Simulation summary

We ran LDA on perovskite SrTiO3 with 1 Mg for Ti and 2 Ta for Ti in 8 formula units (lowest arrangement found, stress-free, space group P4, pseudocubic axes a ≤ b ≤ c) (remark: the same calculation in r2SCAN+rVV10 missed its lab check; the cell is polar, so this may be a frozen ferroelectric's response; omits the quantum motion that keeps real SrTiO3 non-polar) and found that its soft phonon frequency for polarization along a is 70 cm-1, its soft-mode frequency ω$_{s}$ in the b direction is 70 cm-1, its soft-mode frequency along the c axis is 133 cm-1, its proportion of the ionic dielectric response along a arising from the soft phonon is 0.74, its soft-mode fraction of the ionic dielectric constant along b is 0.74 and its ratio of the soft-mode dielectric strength to the ionic permittivity along c is 0.15. When a cell of 16 MgO formula units in the NaCl structure with 4 Be substituting for Mg (SG P1, 1 SQS cell, unstressed, pc axes a ≤ b ≤ c) is calculated with r²SCAN+rVV10 (remark: this method missed its lab check), the soft phonon frequency for polarization along a is 393 cm-1, the soft-mode frequency ω$_{s}$ in the b direction is 393 cm-1, the soft-mode frequency along the c axis is 400 cm-1, the proportion of the ionic dielectric response along a arising from the soft phonon is 0.13, the soft-mode fraction of the ionic dielectric constant along b is 0.09 and the ratio of the soft-mode dielectric strength to the ionic permittivity along c is 0.07. When anatase TiO2 with 2 Gd for Ti and 1 O vacancy in 12 formula units (lowest arrangement found, stress-free, space group P1, the ideal anatase cell's axes a ≤ b) is calculated with LDA (remark: the same calculation in r2SCAN+rVV10 missed its lab check; the anatase cell is partly reconstructed), the soft phonon frequency for polarization along a is 530 cm-1, the soft-mode frequency ω$_{s}$ in the b direction is 502 cm-1, the soft-mode frequency along the c axis is 360 cm-1, the proportion of the ionic dielectric response along a arising from the soft phonon is 0.11, the soft-mode fraction of the ionic dielectric constant along b is 0.08 and the ratio of the soft-mode dielectric strength to the ionic permittivity along c is 0.12. We ran PBEsol on TiO$_{2}$ in the rutile structure with Y on 2 of the Ti sites and 1 O site left vacant in 8 formula units (lowest-energy ordering sampled, (001) thin film, biaxial misfit strain of -2%, Imm2 structure, undistorted rutile axes labeled so that a ≤ b) (remark: the same calculation in r2SCAN+rVV10 missed its lab check; r2SCAN+rVV10 missed a lab check of how strain shifts anatase's soft mode; undoped rutile TiO2 comes out much too soft) and found that its soft phonon frequency for polarization along a is 44 cm-1, its soft-mode frequency ω$_{s}$ in the b direction is 44 cm-1, its soft-mode frequency along the c axis is 69 cm-1, its proportion of the ionic dielectric response along a arising from the soft phonon is 0.27, its soft-mode fraction of the ionic dielectric constant along b is 0.27 and its ratio of the soft-mode dielectric strength to the ionic permittivity along c is 0.29.